Simulation summary

crystal & symmetry & functional & result & measured \\
\hline
CuNi4O8 & Cm, #8 & r2SCAN+U & density 5.72 g/cm³ & - \\
(SF3)(BF4) & R3, #146 & optB86b-vdW & density 1.93 g/cm³; energy above competing phases 33 meV/atom & - \\
antifluorite Be2Si & - & r²SCAN & density 2.08 g/cm³; energy above competing phases 251 meV/atom; cohesive energy 3.84 eV/atom; states at Fermi level 0.12 per eV per atom & - \\
chalcopyrite-type ZnSnP2 & - & r²SCAN & density 4.52 g/cm³; energy above competing phases -26 meV/atom; cohesive energy 3.15 eV/atom & density = 4.527 g/cm³ (chalcopyrite, X-ray) \\
Hf2IrCuSn2 & P-4m2, #115 & r²SCAN & density 11.54 g/cm³; energy above competing phases -99 meV/atom; cohesive energy 5.69 eV/atom & - \\
OsTc5N3 & R3m, #160 & r²SCAN & density 12.01 g/cm³; energy above competing phases 27 meV/atom; cohesive energy 6.12 eV/atom; states at Fermi level 0.51 per eV per atom & - \\
Li2BaY2Sc2Te6 & R-3m, #166 & r²SCAN & density 5.35 g/cm³; energy above competing phases 67 meV/atom; cohesive energy 4.13 eV/atom; states at Fermi level 0.36 per eV per atom & - \\
NaTaO2 & R3m, #160 & r²SCAN & density 8.96 g/cm³; cohesive energy 6.09 eV/atom & - \\
K2Ba2ZrSb2Te2 & P21/c, #14 & r²SCAN & density 3.93 g/cm³; cohesive energy 3.52 eV/atom & - \\
Bi4Se5S & C2/m, #12 & r2SCAN+rVV10 & density 7.06 g/cm³; energy above competing phases 87 meV/atom; cohesive energy 3.03 eV/atom & - \\
SmHgW2O8 & P-1, #2 & r2SCAN+rVV10 & density 7.58 g/cm³ & - \\
Bi4GeO7Te & Pmc21 & r²SCAN & density 8.64 g/cm³; energy above competing phases 20 meV/atom; cohesive energy 4.00 eV/atom & - \\